Sc3CuGa2(10-10) surface [P-3m1, #164] by r2SCAN → surface energy σ 1.44 J/m^2
VMnB3 [Cmcm, #63] by r2SCAN → calculated band gap 0.00 eV
CaY2BeO5(011) surface [Pna2_1, #33] by r2SCAN → surface energy σ 1.47 J/m^2
Y2ZrN3 [C2/m, #12] by the RPA on formation and cohesion (on r²SCAN's orbitals) → RPA cohesive energy 6.71 eV per atom